Computed values

Crystal & Symmetry & System & Theory & Remark & Result \\
\hline
Ba$_{2}$PtCu (11$\bar{2}$0) surface & No. 160 & 6.7 Å film & HSE06 & - & workfunction 2.49 eV \\
CaZnSbH (11$\bar{2}$0) surface & No. 166 & 10.8 Å film & MACE-MPA-0 (machine-learned potential) & - & surface energy γ 0.50 J/m2 \\
IrCoSi & No. 129 & Fe substituting for Ir, 1 in 8 & r2SCAN & - & DOS spin polarization near E$_{F}$ -53.41 %; maximum atom-resolved spin moment 2.737 μB \\
Ca$_{2}$AuO$_{2}$Br & No. 166 & neutral Au-on-Br antisite, 24-atom cell, from the pure elements & r2SCAN & - & E$_{form}$ 3.49 eV \\
Na$_{2}$SnF$_{6}$ & No. 162 & Pb substituting for Na, 1 in 6 & PBEsol & - & substitution energy 3.76 eV \\
V$_{2}$Ir$_{9}$Cu & No. 123 & neutral vacant Ir site (site 3 of 4), 48-atom cell & r2SCAN & - & mean outward NN displacement Δr around the defect -0.044 angstrom; largest host-atom relaxation distance 0.064 angstrom \\
RbAgGaF$_{6}$ (100) surface & No. 5 & 5.7 Å film & PBEsol & - & density of states N(E) averaged over approximately E$_{F}$ ± 0.2 eV 0.618 states/eV per atom \\
K$_{2}$CaHfSe$_{4}$ & No. 10 & Rb substituting for K (site 2 of 2), 1 in 8 & optB88-vdW & - & calculated largest gap near E$_{F}$ 0.939 eV; calculated E$_{LUMO}$ − E$_{HOMO}$ 0.939 eV \\
MgLa$_{2}$Sn$_{9}$ & No. 123 & - & r2SCAN & - & unit-cell edge length a 4.778 angstrom; length of lattice vector c 14.16 angstrom \\
PbBAsO5 & P31 & neutral O vacancy (site 3 of 5), 24-atom cell, from the pure elements & r2SCAN & - & E$_{form}$ 1.72 eV \\
VIr$_{3}$In$_{2}$ (101) surface & No. 123 & 5.6 Å film & r2SCAN & doubtful: it includes the strain energy of another functional's geometry & surface energy γ 1.79 J/m2 \\
CaHfN$_{2}$ & No. 166 & - & HSE06 & - & calculated smallest direct gap 2.343 eV \\